Computed values

| compound | case | method | remark | adsorption energy for molecular (undissociated) adsorption, negative if favorable [eV] |
|---|---|---|---|---|
| Ru(0001) (clean surface) | (cyclopentadienyl)tris(dimethylamido)hafnium adsorbed on a full inhibitor layer of ethanethiol (bound by EtSH → C2H5S* + ½ H2; 6.3 per nm²), 1.57 nm² of surface per supercell | r2SCAN+rVV10 | not checked against measurements | -0.73 |
| amorphous SiO2 surface with an OH density of 4.1 nm⁻² | tricarbonyl(trimethylenemethane)ruthenium adsorbed on a full inhibitor layer of trimethoxy(propyl)silane (bound by Si(nPr)(OMe)3 + H* → SiC5H13O2* + CH4O; 2.8 per nm²), 1.45 nm² of surface per supercell | ωB97M-V//r2SCAN+rVV10 | not checked against measurements; one patch of a glass that a learned potential made; the slab has a lower form | -0.50 |
| clean TiN(100) | RuO4 adsorbed on a full inhibitor layer of CF3COOH (bound by CF3COOH → C2O2F3* + ½ H2; 5.6 per nm²), less one molecule per cell,, 1.78 nm² of surface per supercell | optB88-vdW//r2SCAN+rVV10 | not checked against measurements | -3.78 |
| Cu(111) (clean surface) | (cyclopentadienyl)tris(dimethylamido)hafnium adsorbed on a full inhibitor layer of CF3COOH (bound by CF3COOH → C2O2F3* + ½ H2; 6.1 per nm²), less one molecule per cell,, 1.48 nm² of surface per supercell | r2SCAN+rVV10 | not checked against measurements; the adsorbed precursor is ionized, so this holds only at about one per cell | -0.94 |
| Cu2O(100) model of the Cu native oxide, with 5.6 bridging OH sites per nm² | trichloro(cyclopentadienyl)hafnium adsorbed, 1.43 nm² of surface per supercell | optB88-vdW//r2SCAN+rVV10 | not checked against measurements; includes a rearrangement of the surface | -1.26 |
| amorphous Ta2O5 surface with an OH density of 4.7 nm⁻² | aniline adsorbed, 1.27 nm² of surface per supercell | r2SCAN+rVV10 | not checked against measurements; one patch of a glass that a learned potential made; the slab has a lower form | -1.49 |
| amorphous HfO2 surface with an OH density of 6.7 nm⁻² | HfI4 adsorbed on a full inhibitor layer of (dimethylamino)trimethylsilane (bound by SiMe3(NMe2) + H* → SiC3H9* + C2H7N; 2.5 per nm²), 1.19 nm² of surface per supercell | rev-vdW-DF2//r2SCAN+rVV10 | not checked against measurements; one patch of a glass that a learned potential made | -0.54 |
| W(110) (clean surface) | tricarbonyl(cycloheptatriene)molybdenum adsorbed, 1.13 nm² of surface per supercell | RPBE//r2SCAN+rVV10 | not checked against measurements; the adsorbed molecule has a nearly broken bond | -2.81 |
| amorphous Al2O3 surface with an OH density of 7.2 nm⁻² | bis(ethylcyclopentadienyl)ruthenium adsorbed on a full inhibitor layer of butylphosphonic acid (bound by BuPO3H2 + OH* → PC4H10O3* + H2O; 5.4 per nm²), less one molecule per cell,, 1.11 nm² of surface per supercell | optB88-vdW//r2SCAN+rVV10 | not checked against measurements; one patch of a glass that a learned potential made; the reference layer relaxed to a lower form; the slab has a lower form | -1.13 |
| a-Si3N4 slab terminated by NH2 (4.3 nm⁻²) and NH (4.3 nm⁻²) | H2O adsorbed on a full inhibitor layer of benzotriazole (bound by benzotriazole + NH2* → C6H4N3* + NH3; 3.4 per nm²), 1.16 nm² of surface per supercell | rev-vdW-DF2//r2SCAN+rVV10 | r2SCAN+rVV10 missed its lab check on layers' densities and losses; one patch of a glass that a learned potential made; the slab has a lower form | -0.58 |
| Mo(110) (clean surface) | Mo(CO)6 adsorbed on a full inhibitor layer of (dimethylamino)trimethylsilane (bound by SiMe3(NMe2) → SiC5H14N* + ½ H2; 2.0 per nm²), less one molecule per cell,, 1.54 nm² of surface per supercell | r2SCAN+rVV10 | not checked against measurements; the adsorbed molecule has taken so much charge that it has all but reacted | -5.73 |
| hydroxylated m-ZrO2(-111) with 4.5 bridging OH/nm² | bis(ethylcyclopentadienyl)ruthenium adsorbed on a full inhibitor layer of bis(dimethylamino)dimethylsilane (bound by SiMe2(NMe2)2 + H* → SiC4H12N* + C2H7N; 2.3 per nm²), 1.33 nm² of surface per supercell | ωB97M-V//r2SCAN+rVV10 | not checked against measurements; the reference layer relaxed to a lower form | -0.67 |